Computed values

At the MS1 level, MgPt2Sc3 (P4/mmm, #123) shows a formation energy of -0.90 eV per atom.

According to DFT (r2SCAN), In2Al5Sb7 (R3m) has a formation energy of -0.25 eV per atom.

According to hybrid DFT (HSE06), Ge2PV6 (P-62m, #189) (remark: doubtful: it includes the strain energy of another functional's geometry) has a formation energy of -0.59 eV per atom.

At the PET-MAD-S 1.6 (machine-learned potential) level, Al2Bi2GaP (Imm2, #44) shows a formation energy of -0.14 eV per atom.

According to DFT (r2SCAN), PdV5 (P4/mmm, #123) has a formation energy of -0.10 eV per atom.

According to hybrid DFT (HSE06), GeSi6Sn (P-42m, #111) has a formation energy of 0.08 eV per atom.

According to DFT (PBEsol), PbS3SeZn2 (Cm, #8) has a formation energy of -0.44 eV per atom.

At the DFT (PBEsol) level, CuGeTi (I4/mmm, #139) shows a formation energy of -0.52 eV per atom.

According to DFT (PBEsol), HfN2Y (R-3m, #166) has a formation energy of -1.93 eV per atom.

At the DFT (r2SCAN) level, AlO8V2Y (I-4, #82) shows a formation energy of -2.86 eV per atom.

At the hybrid DFT (HSE06) level, IrMoTiW (F-43m, #216) (remark: doubtful: it includes the strain energy of another functional's geometry) shows a formation energy of -0.38 eV per atom.

At the DFT (r2SCAN) level, BaCuGa2Zn (I-4m2, #119) shows a formation energy of -0.31 eV per atom.